Simulation summary

We ran r2SCAN+rVV10 on wurtzite AlN with 50% Cr on the cation sublattice (fully relaxed Al<sub>24</sub>Cr<sub>24</sub>N<sub>48</sub> supercell, one special quasi-random structure) (remark: an electronic state is unsure) and found that its density is 4.186 g/cm^3. When randomly placed Hf vacancies in Al<sub>3</sub>Hf [I4/mmm] (D0₂₂ structure, 6.2 defects per 100 lattice sites, i.e. 25% of the Hf sublattice) is calculated with DFT-PBEsol, the density is 5.39 g/cm^3 and the relative volume difference from the pristine crystal with the same number of sites (uncertain by 0.5 percentage points or more) is -2.4 %. We ran r2SCAN+rVV10 on monoclinic Hf<sub>0.5</sub>Zr<sub>0.5</sub>O<sub>2</sub>, space group P21/c, doped with lutetium (6.25% of cation sites) and containing 1.56% compensating oxygen vacancies (polar-phase (111) in-plane lattice, ε<sub>∥</sub> = 0%, this phase in its lowest-energy epitaxial orientation, single quasirandom Hf<sub>15</sub>Zr<sub>15</sub>Lu<sub>2</sub>O<sub>63</sub> supercell) (remark: the monoclinic phase is strongly distorted) and found that its density is 7.922 g/cm^3 and its effective polar-mode frequency is 276 cm-1. When wurtzite AlN with 8.33% Zn and 8.33% Hf on the cation sublattice ((0001) growth plane, -1% biaxial strain, disorder represented by a single quasi-random Al<sub>40</sub>Zn<sub>4</sub>Hf<sub>4</sub>N<sub>48</sub> supercell) is calculated with r2SCAN+rVV10, the density is 4.411 g/cm^3, the effective polar phonon frequency (⊥ c) is 649 cm-1 and the effective polar phonon frequency parallel to c is 546 cm-1.